DFT results

Calculations on AgZnBSe3 (space group Pc) with r²SCAN+rVV10 yield a cell volume per atom of 20.1 A^3/atom.
Calculations on W₉C (space group C2/m) with DFT (r2SCAN) yield a mass per unit volume of 18.61 g/cm^3, an E_coh of 7.89 eV/atom and a N(EF) of 0.418 per eV per atom.